Formula  Space group  Theory  Result
CaMg4Ag2  No. 65  DFT (r2SCAN)  field gradient Vzz (Ca) 0.98 ×10²¹ V/m²; field gradient's asymmetry (Ca) 0.23; quadrupole coupling size (Ca) 0.968 MHz; highest NQR line (Ca) 0.206 MHz; field gradient Vzz (Ag) -5.25 ×10²¹ V/m²; field gradient's asymmetry (Ag) 0.03
Li2PuZr2Se6  No. 12  DFT (r2SCAN)  field gradient Vzz (Li) 0.03 ×10²¹ V/m²; field gradient Vzz (Zr) 1.55 ×10²¹ V/m²; field gradient's asymmetry (Zr) 0.95; quadrupole coupling size (Zr) 6.62 MHz; highest NQR line (Zr) 1.77 MHz
La2Ni3P  No. 69  DFT (r2SCAN)  field gradient Vzz (P) -1.63 ×10²¹ V/m²; field gradient's asymmetry (P) 0.07
Na2RhO2F  No. 164  DFT (r2SCAN)  field gradient Vzz (Rh) -0.95 ×10²¹ V/m²; field gradient's asymmetry (Rh) 0.00; field gradient Vzz (F) 0.65 ×10²¹ V/m²; field gradient's asymmetry (F) 0.00
TiNi12Sn3  No. 123  DFT (r2SCAN)  field gradient Vzz (Ti) 1.03 ×10²¹ V/m²; field gradient's asymmetry (Ti) 0.00; quadrupole coupling size (Ti) 6.12 MHz; highest NQR line (Ti) 1.31 MHz
BaAuIn  No. 187  DFT (r2SCAN)  field gradient Vzz (Ba) -4.96 ×10²¹ V/m²; field gradient's asymmetry (Ba) 0.00; quadrupole coupling size (Ba) 28.3 MHz; highest NQR line (Ba) 14.2 MHz; field gradient Vzz (In) 14.3 ×10²¹ V/m²; field gradient's asymmetry (In) 0.00
CaLaIn6  P4/mmm  DFT (r2SCAN)  field gradient Vzz (Ca) -0.18 ×10²¹ V/m²; field gradient's asymmetry (Ca) 0.00; quadrupole coupling size (Ca) 0.178 MHz; highest NQR line (Ca) 0.038 MHz; field gradient Vzz (La) 0.84 ×10²¹ V/m²; field gradient's asymmetry (La) 0.00
YMg2Pd4Zn  No. 166  DFT (r2SCAN)  field gradient Vzz (Zn) -2.38 ×10²¹ V/m²; field gradient's asymmetry (Zn) 0.00; quadrupole coupling size (Zn) 7.02 MHz; highest NQR line (Zn) 2.11 MHz
MgAuF6  No. 15  DFT (r2SCAN)  field gradient Vzz (Mg) -2.15 ×10²¹ V/m²; field gradient's asymmetry (Mg) 0.14; quadrupole coupling size (Mg) 10.3 MHz; highest NQR line (Mg) 3.09 MHz
YPt4Au8  I4/mmm  DFT (r2SCAN)  field gradient Vzz (Y) 6.04 ×10²¹ V/m²; field gradient's asymmetry (Y) 0.00
MgFeV(P2O7)2  No. 1  r²SCAN+U  field gradient Vzz (V) -7.35 ×10²¹ V/m²; field gradient's asymmetry (V) 0.70; quadrupole coupling size (V) 9.24 MHz; highest NQR line (V) 1.88 MHz
Rb2Y2PaS6  No. 12  r²SCAN+rVV10  field gradient Vzz (Rb) -5.37 ×10²¹ V/m²; field gradient's asymmetry (Rb) 0.06; quadrupole coupling size (Rb) 17.3 MHz; highest NQR line (Rb) 8.67 MHz; field gradient Vzz (Y) 2.56 ×10²¹ V/m²; field gradient's asymmetry (Y) 0.14
La6TcI10  No. 2  r²SCAN+rVV10  field gradient Vzz (Tc) 1.23 ×10²¹ V/m²; field gradient's asymmetry (Tc) 1; quadrupole coupling size (Tc) 3.83 MHz; highest NQR line (Tc) 0.584 MHz
NbRhAs  No. 62  DFT (r2SCAN)  field gradient Vzz (Nb) -3.94 ×10²¹ V/m²; field gradient's asymmetry (Nb) 0.40; quadrupole coupling size (Nb) 30.5 MHz; highest NQR line (Nb) 5.02 MHz; field gradient Vzz (Rh) 2.17 ×10²¹ V/m²; field gradient's asymmetry (Rh) 0.25
La2Au3ZnAl4  No. 115  DFT (r2SCAN)  field gradient Vzz (La) 6.84 ×10²¹ V/m²; field gradient's asymmetry (La) 0.24; quadrupole coupling size (La) 34.1 MHz; highest NQR line (La) 7.26 MHz; field gradient Vzz (Zn) -4.95 ×10²¹ V/m²; field gradient's asymmetry (Zn) 0.00
RaSr2OsO6(O2)  No. 10  DFT (r2SCAN)  field gradient Vzz (Ra) -20.0 ×10²¹ V/m²; field gradient's asymmetry (Ra) 0.76; field gradient Vzz (Sr) 2.61 ×10²¹ V/m²; field gradient's asymmetry (Sr) 0.63; quadrupole coupling size (Sr) 19.2 MHz; highest NQR line (Sr) 3.10 MHz
BaMgRuGa2  P4/mmm  DFT (r2SCAN)  field gradient Vzz (Ga) -19.3 ×10²¹ V/m²; field gradient's asymmetry (Ga) 0.37; quadrupole coupling size (Ga) 79.9 MHz; highest NQR line (Ga) 40.8 MHz
La2CuN  Cmcm  DFT (r2SCAN)  field gradient Vzz (Cu) 7.56 ×10²¹ V/m²; field gradient's asymmetry (Cu) 0.84; quadrupole coupling size (Cu) 40.2 MHz; highest NQR line (Cu) 22.4 MHz; field gradient Vzz (N) -1.57 ×10²¹ V/m²; field gradient's asymmetry (N) 0.01
Ca2LaScSe4  No. 10  r²SCAN+rVV10  field gradient Vzz (La) -1.41 ×10²¹ V/m²; field gradient's asymmetry (La) 0.25; quadrupole coupling size (La) 7.04 MHz; highest NQR line (La) 1.50 MHz; field gradient Vzz (Sc) -0.34 ×10²¹ V/m²; field gradient's asymmetry (Sc) 0.78
Mg5Pd  Pmma  DFT (r2SCAN)  field gradient Vzz (Pd) -1.06 ×10²¹ V/m²; field gradient's asymmetry (Pd) 0.95; quadrupole coupling size (Pd) 16.9 MHz; highest NQR line (Pd) 4.52 MHz
TaV2Sn  No. 123  DFT (r2SCAN)  field gradient Vzz (Ta) 21.9 ×10²¹ V/m²; field gradient's asymmetry (Ta) 0.00; quadrupole coupling size (Ta) 1681 MHz; highest NQR line (Ta) 360 MHz; field gradient Vzz (V) -3.65 ×10²¹ V/m²; field gradient's asymmetry (V) 0.00
Y2Pd5Cu2Zn  No. 127  DFT (r2SCAN)  field gradient Vzz (Y) -4.02 ×10²¹ V/m²; field gradient's asymmetry (Y) 0.16; field gradient Vzz (Cu) -5.86 ×10²¹ V/m²; field gradient's asymmetry (Cu) 0.60; quadrupole coupling size (Cu) 31.2 MHz; highest NQR line (Cu) 16.5 MHz
SrMg2Al  No. 63  DFT (r2SCAN)  field gradient Vzz (Sr) 4.67 ×10²¹ V/m²; field gradient's asymmetry (Sr) 0.68; quadrupole coupling size (Sr) 34.4 MHz; highest NQR line (Sr) 5.52 MHz; field gradient Vzz (Mg) 0.57 ×10²¹ V/m²; field gradient's asymmetry (Mg) 0.29
Y5Ga2Si2  No. 64  DFT (r2SCAN)  field gradient Vzz (Ga) 7.66 ×10²¹ V/m²; field gradient's asymmetry (Ga) 0.10; quadrupole coupling size (Ga) 31.7 MHz; highest NQR line (Ga) 15.9 MHz; field gradient Vzz (Si) 2.76 ×10²¹ V/m²; field gradient's asymmetry (Si) 0.19
Zn4P6N12S  No. 217  DFT (r2SCAN)  field gradient Vzz (N) -5.80 ×10²¹ V/m²; field gradient's asymmetry (N) 0.79; quadrupole coupling size (N) 2.87 MHz; highest NQR line (N) 2.72 MHz; field gradient Vzz (S) 0.00 ×10²¹ V/m²
Hf2ZrSe  Cmcm  DFT (r2SCAN)  field gradient Vzz (Hf) 7.02 ×10²¹ V/m²; field gradient's asymmetry (Hf) 0.88; quadrupole coupling size (Hf) 572 MHz; highest NQR line (Hf) 112 MHz; field gradient Vzz (Zr) 10.7 ×10²¹ V/m²; field gradient's asymmetry (Zr) 0.18
MnNi2Ir  No. 119  DFT (r2SCAN)  field gradient Vzz (Mn) -1.62 ×10²¹ V/m²; field gradient's asymmetry (Mn) 0.00; quadrupole coupling size (Mn) 12.9 MHz; highest NQR line (Mn) 3.87 MHz
Ru5CuGa6  Immm  DFT (r2SCAN)  field gradient Vzz (Cu) -1.46 ×10²¹ V/m²; field gradient's asymmetry (Cu) 0.53; quadrupole coupling size (Cu) 7.78 MHz; highest NQR line (Cu) 4.07 MHz
K2Mn(OH)6  No. 148  r²SCAN+U  field gradient Vzz (H) 3.79 ×10²¹ V/m²; field gradient's asymmetry (H) 0.04; quadrupole coupling size (H) 0.262 MHz; highest NQR line (H) 0.199 MHz
TiFe6Si5  Immm  DFT (r2SCAN)  field gradient Vzz (Ti) -0.29 ×10²¹ V/m²; field gradient's asymmetry (Ti) 0.37; quadrupole coupling size (Ti) 1.72 MHz; highest NQR line (Ti) 0.364 MHz
La2PtCuZn4  No. 38  DFT (r2SCAN)  field gradient Vzz (Cu) 6.98 ×10²¹ V/m²; field gradient's asymmetry (Cu) 0.03; quadrupole coupling size (Cu) 37.1 MHz; highest NQR line (Cu) 18.6 MHz
Nb2V2W3  No. 12  DFT (r2SCAN)  field gradient Vzz (Nb) -2.95 ×10²¹ V/m²; field gradient's asymmetry (Nb) 0.71; quadrupole coupling size (Nb) 22.8 MHz; highest NQR line (Nb) 3.65 MHz; field gradient Vzz (V) -0.98 ×10²¹ V/m²; field gradient's asymmetry (V) 0.68